First-principles data

## SiOCH model surface of methylated a-SiO₂ (2.8 Si-CH₃/nm², 1.4 OH/nm²), reaction O-H* + Ru(cymene)(chd) → O-Ru(cymene)(chd·H)* (Ru(cymene)(chd) = (1,3-cyclohexadiene)(p-cymene)ruthenium) at a full inhibitor layer of bis(dimethylamino)dimethylsilane (bound by SiMe2(NMe2)2 + H* → SiC4H12N* + C2H7N; 0.7 per nm²), supercell area 1.45 nm², p_gas = 10 Pa
transition-state theory on optB88-vdW//r²SCAN+rVV10 results
remark: not checked against measurements; from a constrained structure, not a true saddle; one patch of a glass that a learned potential made; the slab may have a lower form; with estimated vibrations
Arrhenius activation energy at 250 °C, relative to the adsorbed state: 1.78 eV
log10(k/s⁻¹) from the adsorbed state at 250 °C: -5.3
log10(k_rev/s⁻¹) at 250 °C: -1.1
lg(rf / s⁻¹) per site, reverse reaction excluded, T = 250 °C: -10.3